Crystal; System; Functional; Remark; Result
α-cristobalite SiO2(101) with a single-silanol density of 4.9 nm⁻²; "band of the O-H stretch of weakly hydrogen-bonded OH bonded to Si (the lower in wavenumber of 2 such; one mode per cell) at the reacting site before the step Sn-O-H* + HfCl4 → Sn-O-HfCl3* + HCl (earlier: SnCl4 binds at O-H and loses Cl as HCl, then H2O replaces the grafted group's Cl with OH, releasing HCl (three times)), slab model with a cell area of 1.6 nm²"; rev-vdW-DF2; not checked against measurements; infrared band strength per cell for out-of-plane polarisation 15 km/mol
β-Si3N4(0001) covered with OH (6.0 nm⁻²) and NH (6.0 nm⁻²); band of the N-H stretch of hydrogen-bonded NH bonded to two Si (one mode per cell) at the reacting site before the step O-H* + SiMe3(NMe2) → O-SiMe3* + HNMe2, slab model with a cell area of 1.5 nm²; rev-vdW-DF2; not checked against measurements; infrared band strength per cell for out-of-plane polarisation 10 km/mol
p(2×2) buckled-dimer reconstruction of clean Si(100); "band of the antisymmetric C-H stretch of CH3 bonded to N (the higher in wavenumber of 2 such; 9 modes per cell) at the reacting site after the step HfCp(NMe2)3 → Hf(C5H5)(NMe2)2* + NMe2*, slab model with a cell area of 1.2 nm²"; GGA-PBEsol; "not checked against measurements; the product may have lower forms"; infrared band strength per cell for out-of-plane polarisation 27 km/mol
hydroxylated α-Al2O3(0001), with 15.3 bridging OH per nm²; "band of the antisymmetric Ru-C stretch of C bonded to O and Ru (mixed with the skeletal bend at Ru bonded to six C and O; rock of CH3 bonded to C; the lower in wavenumber of 2 such; one mode per cell) at the reacting site after the step Ru(dmbd)(CO)3 → Ru(dmbd)(CO)2* + CO (dmbd = 2,3-dimethylbutadiene), 1.4 nm² cell"; GGA-PBEsol; "not checked against measurements; the product may have lower forms"; infrared band strength per cell for out-of-plane polarisation 0.5 km/mol
amorphous InGaZnO4 with 6.9 OH per nm²; band of the umbrella of CH3 bonded to C (2 modes per cell) at the reacting site before the step O-AlMe(OiPr)* + H2O → O-Al(OH)(OiPr)* + CH4 (earlier: AlMe2(OiPr) monomer binds at O-H and loses Me as CH4), 1.2 nm² cell; GGA-PBEsol; "not checked against measurements; one small patch, and a learned potential made the glass; rough, from few k-points"; integrated IR absorption intensity per cell, summed over both in-plane polarisations 59 km/mol
hydroxylated m-HfO2(-111) with 2.3 terminal and 2.3 bridging OH groups per nm²; band of the symmetric Mo-O stretch of O bonded to Hf and Mo (one mode per cell) at the reacting site after the step O-H* + O-MoO2Cl* → (O)2MoO2* + HCl (earlier: MoO2Cl2 binds at O-H and loses Cl as HCl), slab model with a cell area of 1.3 nm²; r2SCAN+rVV10; "not checked against measurements; other bonds also changed, which the equation doesn't show; the product may have lower forms"; infrared band strength per cell for out-of-plane polarisation 140 km/mol